Relaxed structures from a DFT study of Re on In's site in InAl7N8 (Cm)

They can include metastable forms and reference structures, such as a clean host or a free molecule. Learned potentials proposed many of the starting structures, and made any amorphous part.

A periodic cell (Al56In7N64Re, charge +1, atomic moments summing to 0.9 μB), relaxed in r2SCAN with forces of up to 0.13 eV/Å left:
128
Lattice="-10.1702 -6.3149 -0.003 10.1702 -6.3149 0.003 0.0301 -6.3149 10.9582" pbc="T T T"
In -5.085 -9.454 0.008
N -2.962 -9.477 0.013
Al 0.01 -9.469 0.025
N 1.936 -9.464 0.023
N -8.312 -6.313 0.015
Al -5.114 -6.317 0.037
N -3.164 -6.318 0.03
In 0.015 -6.321 0.004
N 2.129 -6.315 0.01
Al 5.072 -6.316 0.038
N 7.081 -6.321 0.025
In -5.093 -3.183 0.008
N -2.965 -3.161 0.015
Al 0.006 -3.179 0.022
N 1.929 -3.168 0.026
Al -7.69 -7.883 0.944
Al 2.474 -11.063 0.953
Al -2.531 -11.039 0.965
N -0.607 -11.009 0.981
N -0.655 -8.025 1.01
Al -2.532 -7.895 0.956
Al 2.564 -7.889 0.96
Al 7.604 -7.916 0.975
N -5.802 -7.762 1.004
N 4.45 -7.782 1.013
N -5.804 -4.873 1.004
N 4.448 -4.85 1.012
Al -2.534 -4.743 0.958
Al 2.563 -4.743 0.961
N -0.656 -4.614 1.012
N -0.629 -1.638 1.007
Al -5.113 -7.873 2.747
Al 0.019 -14.217 2.798
N -3.164 -11.073 2.761
Al 5.056 -11.076 2.75
Al 0.019 -11.045 2.772
N 1.911 -11.033 2.779
N -8.261 -7.915 2.772
N -3.191 -7.878 2.753
Al -0.001 -7.914 2.751
N 1.914 -7.911 2.764
Al 5.08 -7.878 2.763
N 7.001 -7.877 2.771
N -3.191 -4.756 2.755
Al 5.085 -4.756 2.759
Al -0.001 -4.721 2.754
N 1.914 -4.721 2.764
N -0.71 -9.483 3.502
N -5.796 -6.317 3.528
N 4.386 -6.316 3.525
N -0.711 -3.153 3.508
Al -2.602 -9.469 3.649
Al -2.497 -6.318 3.645
Al -2.489 -12.63 3.662
N -0.568 -12.629 3.671
Al 2.493 -12.63 3.663
Al -7.569 -9.479 3.654
N -5.65 -9.476 3.66
Al 2.6 -9.469 3.658
N 4.518 -9.473 3.665
Al 7.566 -9.481 3.656
N -0.571 -6.317 3.66
Al 2.496 -6.316 3.655
In -5.061 -12.631 5.479
N -2.948 -12.63 5.488
Al -0.005 -12.628 5.529
N 1.945 -12.63 5.511
N -8.039 -9.473 5.483
Al -5.09 -9.473 5.514
N -3.136 -9.472 5.503
In 0.017 -9.473 5.468
N 2.129 -9.472 5.487
Al 5.079 -9.472 5.519
N 7.033 -9.473 5.508
In -5.061 -6.315 5.477
N -2.949 -6.315 5.48
Al -0.004 -6.315 5.513
N 1.945 -6.315 5.506
In 0.019 -3.158 5.474
Al -2.527 -14.207 6.44
Al 2.568 -14.21 6.436
Al -7.6 -11.05 6.427
Al -2.527 -11.052 6.44
Al 7.647 -11.052 6.43
Al 2.566 -11.049 6.437
Al -2.522 -7.893 6.426
Al 2.569 -7.895 6.429
N -0.645 -14.098 6.499
N -0.645 -11.158 6.5
N -5.725 -10.939 6.495
N 4.445 -10.937 6.498
N -5.723 -8.008 6.494
N 4.443 -8.006 6.499
N -0.642 -7.775 6.503
N -0.643 -4.855 6.505
Al 0.04 -17.334 8.22
Al 0.015 -14.18 8.238
N 1.931 -14.189 8.246
N -8.242 -11.062 8.238
Al 0.014 -11.074 8.238
N 1.929 -11.068 8.248
Al -5.093 -11.039 8.242
Al 5.095 -11.027 8.237
N 7.018 -11.031 8.243
Al -5.073 -7.915 8.233
N -3.149 -7.911 8.241
Al 0.036 -7.913 8.22
N 1.924 -7.883 8.24
Al 5.077 -7.906 8.246
N -3.172 -14.221 8.251
N -3.172 -11.037 8.251
N -0.692 -12.627 9.011
N -5.769 -9.469 9.007
N 4.398 -9.474 9.012
N -0.664 -6.299 9.041
Al -2.48 -15.78 9.136
N -0.555 -15.782 9.147
Al 2.518 -15.78 9.132
Al -2.58 -12.63 9.137
Al 2.619 -12.629 9.136
N 4.552 -12.629 9.149
Al 7.549 -12.628 9.111
Al -2.484 -9.479 9.137
Al 2.515 -9.477 9.133
Al -7.625 -12.634 9.153
N -5.693 -12.629 9.166
N -0.558 -9.467 9.15
Re 9.958 -12.684 10.907

A periodic cell (Al56In7N64Re, charge +3, atomic moments summing to 0.9 μB), relaxed in r2SCAN:
128
Lattice="-10.1702 -6.3149 -0.003 10.1702 -6.3149 0.003 0.0301 -6.3149 10.9582" pbc="T T T"
In -5.082 -9.455 -0.001
N -2.947 -9.484 0.018
N 1.927 -9.471 0.025
N -8.332 -6.315 0.026
Al -5.098 -6.315 0.034
N -3.158 -6.315 0.03
N 2.127 -6.316 0.009
Al 5.02 -6.315 0.038
N 7.015 -6.316 0.038
Re 10.111 -6.318 0.025
In -5.081 -3.175 -0.001
N 1.926 -3.16 0.025
N -2.945 -3.146 0.018
N -0.591 -11.066 0.893
N -0.582 -1.565 0.901
Al -2.637 -11.056 0.963
Al 2.526 -10.99 1.004
Al -7.644 -7.958 1.001
N -0.654 -8.027 1.012
Al -2.535 -7.892 0.964
Al 2.559 -7.881 0.969
Al 7.534 -7.889 0.966
N -5.796 -7.76 1.001
N 4.44 -7.791 1.019
N -5.796 -4.87 1
Al 2.559 -4.75 0.969
N 4.44 -4.839 1.019
Al -2.535 -4.739 0.964
N -0.653 -4.604 1.012
Al 0.004 -14.215 2.828
N -3.169 -11.071 2.761
Al 5.061 -11.074 2.759
Al 0.003 -11.045 2.824
N 1.886 -11.032 2.773
N -8.284 -7.913 2.771
Al -5.109 -7.871 2.756
N -3.193 -7.875 2.754
Al -0.002 -7.906 2.757
N 1.908 -7.911 2.765
Al 5.066 -7.877 2.77
N 7.003 -7.874 2.764
N -3.193 -4.754 2.754
Al 5.065 -4.753 2.771
Al -0.002 -4.724 2.757
N 1.908 -4.719 2.766
N -0.722 -9.482 3.491
N -5.807 -6.315 3.521
N 4.377 -6.315 3.529
N -0.722 -3.149 3.492
Al -2.512 -12.629 3.671
N -0.587 -12.629 3.655
Al 2.492 -12.63 3.673
Al -7.578 -9.488 3.67
N -5.662 -9.469 3.662
Al -2.617 -9.462 3.654
Al 2.592 -9.457 3.672
N 4.508 -9.475 3.665
Al 7.553 -9.482 3.658
Al -2.507 -6.315 3.652
N -0.579 -6.315 3.665
Al 2.488 -6.315 3.661
In -5.072 -12.63 5.485
N -2.96 -12.629 5.489
Al -0.015 -12.629 5.532
N 1.93 -12.63 5.506
N -8.059 -9.474 5.487
Al -5.097 -9.47 5.519
N -3.142 -9.469 5.505
In -0.001 -9.461 5.474
N 2.11 -9.471 5.489
Al 5.073 -9.474 5.522
N 7.028 -9.475 5.508
In -5.072 -6.315 5.476
N -2.959 -6.314 5.482
Al -0.01 -6.314 5.517
N 1.935 -6.315 5.511
In 0 -3.168 5.475
Al -2.534 -14.207 6.437
Al 2.557 -14.21 6.434
Al -2.535 -11.052 6.437
Al 7.632 -11.056 6.434
Al -7.607 -11.048 6.42
Al 2.557 -11.05 6.434
Al -2.539 -7.887 6.431
Al 2.562 -7.897 6.422
N -0.653 -14.102 6.489
N -0.654 -11.156 6.488
N -5.736 -10.937 6.498
N 4.436 -10.938 6.496
N -5.734 -8.006 6.493
N 4.433 -8.007 6.502
N -0.655 -7.761 6.527
N -0.655 -4.867 6.527
Al 0.037 -17.318 8.223
Al 0.01 -14.174 8.222
N 1.922 -14.191 8.247
Al 0.01 -11.085 8.221
N 1.922 -11.069 8.246
Al -5.087 -11.033 8.237
Al 5.086 -11.03 8.232
Al -5.085 -7.914 8.229
Al 0.034 -7.939 8.223
Al 5.083 -7.911 8.24
N -3.173 -14.222 8.251
N -8.252 -11.066 8.251
N -3.173 -11.037 8.251
N 7.019 -11.037 8.255
N -3.151 -7.907 8.252
N 1.916 -7.88 8.253
N -0.693 -12.63 9.008
N -5.769 -9.471 9.008
N 4.4 -9.473 9.011
Al -2.488 -15.776 9.129
N -0.561 -15.78 9.139
Al 2.524 -15.773 9.126
Al -7.581 -12.631 9.072
Al -2.581 -12.63 9.132
Al 2.612 -12.63 9.13
N 4.542 -12.63 9.146
Al 7.487 -12.63 9.144
Al -2.488 -9.483 9.129
N -0.562 -9.478 9.138
Al 2.523 -9.487 9.125
N -5.689 -12.63 9.169
N -0.661 -6.308 9.202
Al 0.043 -15.725 10.935
Al 0.041 -9.536 10.934
In 0.043 -12.631 10.957

A periodic cell (Al28In3N32Re, charge -2), relaxed in r2SCAN with forces of up to 0.52 eV/Å left:
64
Lattice="-5.0701 6.3149 5.4776 5.0701 6.3149 -5.4776 -5.1002 6.3149 -5.4806" pbc="T T T"
Al -0.029 11.086 -8.22
N -0.723 9.52 -7.435
Al -2.597 9.504 -7.313
Al -2.503 12.631 -7.29
Al -2.598 15.756 -7.313
N -0.585 12.631 -7.227
Al -0.154 6.315 -5.454
N 2.122 9.425 -5.479
N -3.141 9.483 -5.458
In 0 9.466 -5.469
In -5.074 12.63 -5.47
N -2.952 12.631 -5.451
N -3.142 15.779 -5.458
N -3.089 6.316 -5.382
N 1.791 6.314 -5.425
Al -0.016 12.63 -5.381
N -5.702 7.85 -4.473
N -0.725 7.789 -4.465
Al 2.592 7.836 -4.54
Al -2.623 7.873 -4.522
N -5.721 10.874 -4.529
Al -2.534 11.05 -4.492
Al -2.534 14.212 -4.492
N -5.721 14.385 -4.529
N -5.703 17.411 -4.472
N -0.635 11.151 -4.401
N -3.194 4.721 -2.684
Al -0.025 4.776 -2.74
N 1.901 4.779 -2.721
Al -5.098 7.86 -2.743
N -3.193 7.909 -2.684
Al -0.025 7.854 -2.74
N 1.901 7.852 -2.722
Al -5.187 11.007 -2.749
N -3.27 11.009 -2.722
Al -5.186 14.252 -2.75
N -3.269 14.251 -2.721
Al 0.069 11.011 -2.628
N -1.038 12.627 -2.129
N -5.794 9.425 -1.957
N -0.713 6.315 -1.949
Al -2.512 3.152 -1.834
N -0.604 3.226 -1.841
Al -2.6 6.315 -1.821
N -0.604 9.405 -1.841
Al -2.513 9.479 -1.834
Al -7.874 12.63 -1.762
N -5.73 12.63 -1.843
Al -2.865 12.63 -1.809
Re -0.148 12.63 -0.589
Al 0.007 2.993 -0.007
N -3.123 6.315 0.039
In -5.07 9.478 0.009
N -2.95 9.519 -0.002
Al 0.006 9.637 -0.006
Al -2.487 4.694 0.921
Al -2.487 7.936 0.921
Al -2.478 11.107 0.939
Al -7.693 11.074 0.956
N -5.795 11.156 1.013
N -5.705 7.794 1.077
N -3.095 4.675 2.695
N -3.094 7.954 2.696
Al -4.999 7.935 2.851

A periodic cell (Al56In7N64Re, charge -2), relaxed in r2SCAN:
128
Lattice="-10.1702 -6.3149 -0.003 10.1702 -6.3149 0.003 0.0301 -6.3149 10.9582" pbc="T T T"
In -5.09 -9.471 0.015
N -2.973 -9.502 0.018
N 1.924 -9.476 0.023
In 5.08 -9.474 0.018
Al -5.172 -6.315 0.025
N -3.174 -6.315 0.036
In -0.034 -6.315 0.015
N 2.093 -6.315 0.009
N 1.923 -3.154 0.023
N -2.973 -3.129 0.018
N -8.176 -6.315 0.107
Al 4.984 -6.315 0.071
N 6.895 -6.316 0.064
Al -2.492 -11.101 0.949
Al -2.53 -7.914 0.948
Al -2.53 -4.716 0.949
N -0.623 -11.089 1.017
Al 2.475 -11.079 0.959
N -0.651 -8.066 0.992
Al -7.695 -7.866 0.956
Al 2.504 -7.907 0.953
N -5.779 -7.782 1.021
N 4.378 -7.792 1.03
Al 7.677 -7.844 0.952
N -5.78 -4.848 1.021
N 4.378 -4.837 1.03
Al 2.505 -4.722 0.953
N -0.651 -4.564 0.992
N -0.624 -1.54 1.017
Al -0.01 -14.184 2.737
Al -0.009 -11.076 2.736
Al -5.106 -7.873 2.748
Al -0.023 -7.935 2.742
Al -0.023 -4.695 2.742
N -3.187 -11.075 2.767
Al 5.064 -11.071 2.752
N 1.906 -11.03 2.795
N -8.265 -7.914 2.791
N -3.183 -7.878 2.765
N 1.892 -7.915 2.769
Al 5.069 -7.875 2.755
N 6.983 -7.87 2.77
N -3.183 -4.752 2.765
Al 5.069 -4.754 2.754
N 1.892 -4.714 2.768
N -0.714 -9.494 3.519
N -5.791 -6.315 3.535
N 4.365 -6.314 3.52
N -0.715 -3.136 3.519
Al -7.586 -9.466 3.649
Al 2.472 -6.315 3.646
Al -2.489 -12.63 3.66
N -0.577 -12.63 3.704
Al 2.483 -12.63 3.658
N -5.657 -9.472 3.665
Al -2.598 -9.48 3.651
Al 2.584 -9.478 3.652
N 4.513 -9.472 3.668
Al 7.572 -9.464 3.654
Al -2.491 -6.314 3.656
N -0.573 -6.315 3.663
N -2.958 -12.629 5.492
Al -0.021 -12.63 5.524
N 1.933 -12.629 5.514
N -8.044 -9.465 5.47
Al -5.086 -9.467 5.513
N -3.135 -9.462 5.512
In 0.011 -9.47 5.479
N 2.126 -9.479 5.473
Al 5.084 -9.477 5.516
N 7.035 -9.482 5.515
In -5.053 -6.315 5.486
N -2.939 -6.314 5.5
Al -0.003 -6.314 5.548
N 1.951 -6.314 5.497
In 5.105 -6.315 5.472
In 0.011 -3.161 5.48
Al -2.539 -14.207 6.45
Al 2.543 -14.211 6.433
Al -2.539 -11.052 6.45
Al -7.591 -11.038 6.411
Al 2.543 -11.048 6.433
Al 2.579 -7.906 6.415
N -0.657 -14.094 6.496
N -0.657 -11.166 6.496
Al 7.67 -11.058 6.473
N -5.715 -10.933 6.477
N 4.42 -10.938 6.486
N -5.751 -8.006 6.483
N 4.455 -8.011 6.48
Al -2.5 -7.886 6.469
N -0.618 -7.788 6.537
N -0.618 -4.841 6.54
N -3.207 -14.218 8.249
Al -0.013 -14.176 8.241
N 1.911 -14.182 8.243
Al 5.046 -14.247 8.232
Al -0.014 -11.084 8.241
N 1.911 -11.078 8.243
N -8.192 -10.999 8.173
N -3.207 -11.042 8.249
Al 5.046 -11.013 8.232
N 6.935 -11.01 8.242
N -3.236 -7.935 8.238
N 1.978 -7.946 8.177
Al 0.08 -17.328 8.325
Al -5.143 -11.06 8.253
Al 0.079 -7.932 8.322
Al 5.027 -7.886 8.256
N -1.013 -6.318 8.814
N -0.718 -12.63 9.007
N -5.79 -9.471 9.018
N 4.38 -9.474 9.02
Al -2.503 -15.78 9.135
Al 2.503 -15.784 9.137
N -0.604 -15.723 9.117
Al -2.611 -12.63 9.138
Al 2.582 -12.629 9.136
N 4.51 -12.63 9.146
Al -2.504 -9.48 9.135
N -0.604 -9.536 9.117
Al 2.502 -9.476 9.137
Al -7.869 -12.63 9.21
N -5.729 -12.63 9.16
Al 7.347 -12.63 9.164
Re -0.14 -6.315 10.378
Al 0.006 -15.955 10.954
Al 0.005 -9.305 10.954

A periodic cell (Al28In3N32Re, charge +4), relaxed in HSE06:
64
Lattice="-5.0701 6.3149 5.4776 5.0701 6.3149 -5.4776 -5.1002 6.3149 -5.4806" pbc="T T T"
Re -0.039 12.63 -10.941
Al 0.011 11.062 -8.11
N -0.718 9.502 -7.463
Al -2.601 9.491 -7.321
Al -2.528 12.63 -7.297
N -0.597 12.63 -7.283
Al -2.601 15.769 -7.321
N -3.297 6.315 -5.473
Al -0.074 6.315 -5.456
N 1.89 6.315 -5.451
N 2.115 9.447 -5.461
N -3.159 9.486 -5.461
In -0.014 9.484 -5.49
Al -5.065 9.553 -5.517
In -5.09 12.63 -5.474
N -2.985 12.63 -5.476
Al -5.065 15.706 -5.517
N -3.159 15.773 -5.461
N -5.665 7.803 -4.596
N -5.665 17.456 -4.596
N -0.714 7.78 -4.496
Al 2.417 7.879 -4.529
Al -2.553 8.001 -4.468
N -5.742 10.908 -4.47
Al -2.54 11.082 -4.517
Al -2.54 14.177 -4.517
N -5.742 14.351 -4.47
N -0.658 11.172 -4.428
N -3.186 4.713 -2.706
Al -0.028 4.778 -2.739
N 1.907 4.759 -2.734
N -3.186 7.916 -2.706
Al -0.028 7.851 -2.739
N 1.907 7.871 -2.734
Al -5.099 11.018 -2.729
N -3.167 11.048 -2.702
Al 0.039 10.971 -2.745
Al -5.099 14.242 -2.729
N -3.167 14.212 -2.702
Al -5.059 7.883 -2.633
N -0.707 6.315 -1.95
N -5.788 9.443 -1.985
Al -7.579 12.63 -1.953
Al -2.499 3.143 -1.813
N -0.577 3.17 -1.823
Al -2.582 6.315 -1.811
Al -2.498 9.487 -1.813
N -0.577 9.46 -1.823
N -5.696 12.63 -1.817
Al -2.734 12.63 -1.808
N -0.606 12.63 -1.695
N -3.135 6.315 0.031
In -5.084 9.461 -0.012
N -2.955 9.497 0.017
Al -5.08 6.315 0.067
Al -2.521 4.726 0.937
Al -2.521 7.904 0.937
Al -2.653 11.066 0.948
N -5.728 7.773 1.05
Al -7.623 10.943 1.01
N -5.784 11.164 0.982
Al -5.031 7.974 2.733
N -3.158 4.743 2.764
N -3.158 7.887 2.764

A periodic cell (Al28In3N32Re, charge +3, net moment 1 μB), relaxed in HSE06:
64
Lattice="-5.0701 6.3149 5.4776 5.0701 6.3149 -5.4776 -5.1002 6.3149 -5.4806" pbc="T T T"
Al -0.002 11.056 -8.141
N -0.72 9.497 -7.461
Al -2.606 9.485 -7.317
Al -2.526 12.63 -7.299
N -0.597 12.63 -7.294
Al -2.606 15.774 -7.317
N -3.25 6.315 -5.455
Al -0.058 6.315 -5.454
Re 5.046 6.315 -5.456
Al -5.07 9.536 -5.508
N -3.153 9.484 -5.46
In -0.014 9.483 -5.487
N 2.115 9.452 -5.459
In -5.09 12.63 -5.48
N -2.983 12.63 -5.476
Al -5.07 15.724 -5.508
N -3.153 15.775 -5.46
N 1.908 6.315 -5.445
N -5.659 7.864 -4.602
N -5.658 17.396 -4.602
N -0.709 7.78 -4.496
Al 2.456 7.883 -4.527
Al -2.563 7.962 -4.482
N -5.742 10.916 -4.471
Al -2.542 11.074 -4.517
Al -2.542 14.185 -4.517
N -5.742 14.344 -4.471
N -0.658 11.173 -4.432
N -3.189 4.713 -2.705
Al -0.027 4.772 -2.742
N 1.908 4.757 -2.733
Al -5.072 7.889 -2.664
N -3.189 7.917 -2.705
Al -0.027 7.858 -2.742
N 1.908 7.873 -2.733
Al -5.101 11.026 -2.727
N -3.173 11.046 -2.703
Al 0.025 11.007 -2.729
Al -5.101 14.233 -2.727
N -3.173 14.214 -2.703
N -0.709 6.315 -1.956
N -5.791 9.448 -1.984
Al -7.6 12.63 -1.891
Al -2.499 3.146 -1.816
N -0.576 3.168 -1.828
Al -2.589 6.315 -1.814
Al -2.499 9.484 -1.816
N -0.576 9.462 -1.828
N -5.698 12.63 -1.81
Al -2.685 12.63 -1.81
N -0.666 12.63 -1.733
N -3.139 6.315 0.031
In -5.084 9.462 -0.01
N -2.955 9.492 0.018
Al -5.085 6.315 0.058
Al -2.523 4.73 0.947
Al -2.523 7.899 0.947
N -5.728 7.772 1.046
Al -7.633 10.983 0.996
Al -2.614 11.061 0.951
N -5.779 11.165 0.982
Al -5.045 7.938 2.748
N -3.162 4.749 2.77
N -3.162 7.881 2.77

A periodic cell (Al28In3N32Re, charge +2, net moment 2 μB), relaxed in HSE06:
64
Lattice="-5.0701 6.3149 5.4776 5.0701 6.3149 -5.4776 -5.1002 6.3149 -5.4806" pbc="T T T"
Al -0.004 11.052 -8.164
N -0.723 9.493 -7.455
Al -2.611 9.483 -7.314
Al -2.522 12.63 -7.302
N -0.593 12.63 -7.291
Al -2.611 15.777 -7.314
N -3.204 6.315 -5.463
N 1.931 6.315 -5.451
Re 5.013 6.315 -5.477
Al -5.084 9.507 -5.483
N -3.158 9.481 -5.458
In -0.012 9.478 -5.486
N 2.11 9.459 -5.463
In -5.089 12.63 -5.48
N -2.982 12.63 -5.475
Al -5.083 15.752 -5.483
N -3.158 15.778 -5.458
Al -0.043 6.315 -5.449
Al -0.02 12.63 -5.426
N -0.702 7.779 -4.491
N -5.691 7.885 -4.545
Al -2.573 7.924 -4.51
Al 2.494 7.891 -4.525
N -5.744 10.92 -4.47
Al -2.544 11.065 -4.521
Al -2.544 14.194 -4.521
N -5.744 14.339 -4.469
N -5.691 17.374 -4.545
N -0.661 11.168 -4.441
N -3.182 4.715 -2.709
Al -0.027 4.766 -2.739
N 1.904 4.756 -2.73
Al -5.074 7.892 -2.687
N -3.182 7.915 -2.709
Al -0.027 7.864 -2.739
N 1.904 7.873 -2.73
Al -5.104 11.028 -2.723
N -3.175 11.044 -2.706
Al 0.016 11.022 -2.728
Al -5.104 14.231 -2.723
N -3.175 14.215 -2.705
N -0.709 6.315 -1.954
N -5.793 9.451 -1.977
Al -7.61 12.63 -1.857
Al -2.499 3.152 -1.821
N -0.575 3.164 -1.82
Al -2.593 6.315 -1.819
Al -2.499 9.478 -1.821
N -0.575 9.466 -1.82
N -5.695 12.63 -1.807
Al -2.651 12.63 -1.821
N -0.652 12.63 -1.807
N -3.141 6.315 0.031
In -5.082 9.466 -0.008
N -2.96 9.485 0.014
Al -2.525 4.732 0.95
Al -2.526 7.898 0.95
N -5.731 7.776 1.036
Al -7.643 11.02 0.968
Al -2.576 11.053 0.953
N -5.772 11.166 0.987
Al -5.053 7.923 2.75
N -3.162 4.748 2.767
N -3.162 7.881 2.767

A periodic cell (Al28In3N32Re, charge +1, net moment 1 μB), relaxed in HSE06 with forces of up to 0.41 eV/Å left:
64
Lattice="-5.0701 6.3149 5.4776 5.0701 6.3149 -5.4776 -5.1002 6.3149 -5.4806" pbc="T T T"
Al 0.005 11.046 -8.167
N -0.722 9.489 -7.444
Al -2.61 9.482 -7.307
Al -2.516 12.632 -7.305
N -0.588 12.633 -7.294
Al -2.612 15.778 -7.313
N -3.228 6.32 -5.461
N 1.996 6.312 -5.451
Al -5.079 9.477 -5.457
N -3.152 9.482 -5.457
In -0.008 9.467 -5.478
N 2.109 9.466 -5.467
In -5.08 12.627 -5.479
N -2.973 12.632 -5.472
Al -5.08 15.766 -5.462
N -3.155 15.782 -5.457
Al -0.025 6.316 -5.441
Al -0.023 12.633 -5.434
N -0.704 7.773 -4.484
N -5.685 7.918 -4.52
Al -2.605 7.884 -4.531
Al 2.555 7.91 -4.516
N -5.743 10.925 -4.471
Al -2.541 11.057 -4.524
N -0.658 11.166 -4.452
Al -2.541 14.206 -4.523
N -5.744 14.331 -4.47
N -5.7 17.323 -4.49
N -3.171 4.719 -2.706
Al -0.03 4.763 -2.734
N 1.899 4.757 -2.722
Al -5.068 7.899 -2.72
N -3.172 7.914 -2.702
Al -0.027 7.87 -2.737
N 1.901 7.874 -2.727
Al -5.111 11.032 -2.722
N -3.182 11.042 -2.71
Al 0.021 11.039 -2.732
Al -5.112 14.228 -2.719
N -3.184 14.223 -2.711
N -0.705 6.318 -1.951
N -5.794 9.454 -1.976
N -0.669 12.647 -1.889
Al -2.494 3.157 -1.823
N -0.571 3.161 -1.815
Al -2.59 6.318 -1.819
Al -2.496 9.476 -1.823
N -0.572 9.479 -1.814
Al -7.637 12.627 -1.803
N -5.693 12.63 -1.794
Al -2.634 12.633 -1.847
N -3.142 6.314 0.031
In -5.083 9.477 -0.012
N -2.962 9.477 0.012
Re -0.22 12.571 -0.05
Al -7.668 11.065 0.942
Al -2.523 4.734 0.952
N -5.728 7.786 1.024
Al -2.524 7.893 0.954
Al -2.545 11.03 0.967
N -5.77 11.172 0.992
Al -5.047 7.922 2.743
N -3.157 4.749 2.765
N -3.154 7.884 2.767

A periodic cell (Al28In3N32Re), relaxed in HSE06 with forces of up to 0.30 eV/Å left:
64
Lattice="-5.0701 6.3149 5.4776 5.0701 6.3149 -5.4776 -5.1002 6.3149 -5.4806" pbc="T T T"
Al 0.01 11.034 -8.191
N -0.719 9.483 -7.439
Al -2.606 9.483 -7.313
Al -2.508 12.63 -7.316
N -0.582 12.629 -7.302
Al -2.606 15.777 -7.313
N -3.258 6.315 -5.454
N 1.999 6.315 -5.461
Re 4.677 6.316 -5.478
Al -5.068 9.487 -5.458
N -3.142 9.487 -5.462
In -0.008 9.459 -5.477
N 2.106 9.469 -5.469
In -5.069 12.63 -5.484
N -2.961 12.629 -5.477
Al -5.068 15.772 -5.457
N -3.142 15.772 -5.462
Al -0.015 6.315 -5.442
Al -0.021 12.629 -5.437
N -0.711 7.767 -4.485
Al -2.626 7.861 -4.542
Al 2.58 7.912 -4.516
N -5.691 8.006 -4.477
N -5.739 10.939 -4.475
Al -2.531 11.053 -4.523
N -0.65 11.159 -4.458
Al -2.531 14.206 -4.523
N -5.739 14.32 -4.475
N -5.691 17.254 -4.478
N -3.164 4.716 -2.697
Al -0.028 4.759 -2.741
N 1.9 4.759 -2.727
Al -5.06 7.91 -2.713
N -3.164 7.913 -2.697
Al -0.029 7.871 -2.741
N 1.9 7.872 -2.728
Al -5.115 11.036 -2.72
N -3.19 11.035 -2.716
Al 0.023 11.058 -2.72
Al -5.115 14.223 -2.72
N -3.19 14.224 -2.716
N -0.701 6.315 -1.952
N -5.789 9.462 -1.961
Al -2.596 12.63 -1.857
N -0.692 12.629 -1.945
Al -2.491 3.151 -1.823
N -0.567 3.156 -1.818
Al -2.588 6.315 -1.819
Al -2.491 9.479 -1.823
N -0.567 9.474 -1.817
Al -7.666 12.629 -1.774
N -5.702 12.63 -1.792
N -3.141 6.315 0.031
In -5.078 9.485 0.001
N -2.964 9.475 0.008
Al -7.696 11.084 0.935
Al -2.52 4.734 0.954
N -5.72 7.785 1.02
Al -2.52 7.896 0.954
Al -2.49 11.032 0.961
N -5.781 11.177 0.993
N -3.15 4.744 2.764
Al -5.047 7.886 2.758
N -3.15 7.885 2.764

A periodic cell (Al28In3N32Re, charge -1, net moment 5 μB), relaxed in HSE06 with forces of up to 0.16 eV/Å left:
64
Lattice="-5.0701 6.3149 5.4776 5.0701 6.3149 -5.4776 -5.1002 6.3149 -5.4806" pbc="T T T"
Al -0.028 11.065 -8.234
N -0.72 9.489 -7.442
Al -2.608 9.474 -7.31
Al -2.509 12.63 -7.298
N -0.591 12.63 -7.271
Al -2.608 15.786 -7.31
N -2.846 6.315 -5.463
Al -5.103 9.414 -5.458
In 0.002 9.488 -5.485
N 2.106 9.468 -5.476
In -5.079 12.629 -5.482
N -2.97 12.63 -5.464
Al -5.103 15.846 -5.458
Al -0.071 6.315 -5.441
N 1.872 6.315 -5.45
N -3.141 9.48 -5.449
Al -0.021 12.629 -5.418
N -3.142 15.779 -5.449
N -0.65 7.806 -4.462
Al -2.534 7.9 -4.519
Al 2.538 7.874 -4.538
N -5.771 7.959 -4.484
N -5.733 10.922 -4.489
Al -2.531 11.056 -4.511
Al -2.53 14.203 -4.511
N -5.732 14.338 -4.489
N -5.771 17.301 -4.484
N -0.649 11.162 -4.44
Al -5.098 7.88 -2.757
N -3.177 4.716 -2.712
Al -0.007 4.751 -2.721
N 1.908 4.758 -2.71
N -3.177 7.913 -2.712
Al -0.007 7.878 -2.721
N 1.908 7.873 -2.71
Al -5.103 11.02 -2.737
N -3.192 11.028 -2.714
Al -0.008 11.086 -2.663
Al -5.102 14.24 -2.736
N -3.192 14.232 -2.714
N -0.706 6.315 -1.955
N -5.79 9.455 -1.965
N -0.776 12.63 -1.93
Al -2.497 3.155 -1.826
N -0.581 3.168 -1.82
Al -2.598 6.314 -1.833
Al -2.498 9.475 -1.827
N -0.581 9.461 -1.82
Al -7.58 12.629 -1.835
N -5.653 12.63 -1.843
Al -2.633 12.63 -1.81
Re -9.987 12.63 -0.059
N -3.133 6.315 0.025
In -5.068 9.457 -0.007
N -2.963 9.477 0.001
Al -2.514 4.723 0.947
Al -2.513 7.907 0.947
Al -2.532 11.071 0.94
N -5.718 7.782 1.038
Al -7.603 11.045 0.958
N -5.721 11.139 1.016
N -3.15 4.75 2.75
N -3.149 7.879 2.75
Al -5.078 7.858 2.815
